First-principles data

## orthorhombic LaCo2Si4 [Pnma]
r²SCAN results
reflectance at 450 nm: 49 %
reflectance at 550 nm: 51 %
reflectance at 633 nm: 52 %
reflectance at 650 nm: 51 %

## tetragonal InGa6Al [P4/mmm]
r²SCAN results
reflectance at 450 nm: 92 %
reflectance at 550 nm: 93 %
reflectance at 633 nm: 92 %
reflectance at 650 nm: 92 %

## trigonal RuIrPd [P3m1]
r²SCAN results
reflectance at 450 nm: 73 %
reflectance at 550 nm: 74 %
reflectance at 633 nm: 77 %
reflectance at 650 nm: 77 %

## orthorhombic Ir5PdAl6 [Cmmm]
r²SCAN results
reflectance at 450 nm: 38 %
reflectance at 550 nm: 43 %
reflectance at 633 nm: 49 %
reflectance at 650 nm: 50 %

## orthorhombic Sr3Ca3Zn4 [Amm2]
r²SCAN results
reflectance at 450 nm: 74 %
reflectance at 550 nm: 73 %
reflectance at 633 nm: 76 %
reflectance at 650 nm: 75 %

## tetragonal Ca2Rh4ZnGe3 [P-4m2]
r²SCAN results
reflectance at 450 nm: 53 %
reflectance at 550 nm: 57 %
reflectance at 633 nm: 60 %
reflectance at 650 nm: 60 %

## hexagonal YRhP [P-6m2]
r²SCAN results
reflectance at 450 nm: 47 %
reflectance at 550 nm: 53 %
reflectance at 633 nm: 59 %
reflectance at 650 nm: 60 %

## tetragonal FeIr3Al2 [P4/mmm]
r²SCAN results
reflectance at 450 nm: 50 %
reflectance at 550 nm: 47 %
reflectance at 633 nm: 46 %
reflectance at 650 nm: 47 %

## orthorhombic TiIrCu [Cmcm]
r²SCAN results
reflectance at 450 nm: 53 %
reflectance at 550 nm: 51 %
reflectance at 633 nm: 54 %
reflectance at 650 nm: 55 %

## InSnSbSe [R3m]
r2SCAN+rVV10 results
reflectance at 450 nm: 52 %
reflectance at 550 nm: 50 %
reflectance at 633 nm: 43 %
reflectance at 650 nm: 42 %

## orthorhombic La2Zn3In3 [Pmmm]
r²SCAN results
reflectance at 450 nm: 64 %
reflectance at 550 nm: 71 %
reflectance at 633 nm: 73 %
reflectance at 650 nm: 74 %

## tetragonal Ti2Ni5Cu [I4/mmm]
r²SCAN results
reflectance at 450 nm: 66 %
reflectance at 550 nm: 66 %
reflectance at 633 nm: 66 %
reflectance at 650 nm: 66 %